Simulation summary

[DD-PBE0 on HSE06 geometries] rock-salt MgO, B_{Mg}–N_{O}, charge +1, spin 1/2, about Cs symmetry, nucleus: Mg with 5 O at 1.99 to 2.18 Å, 1 N at 2.23 Å and 1 B at 2.46 Å, 2.23 Å from the atom with the most spin, mean of 2 alike (remark: this charge is never the stable one): magnesium-25 quadrupole coupling constant eQV_zz/h = 2.05 MHz, N↑ − N↓ in the atom's Voronoi cell = 0.011 electrons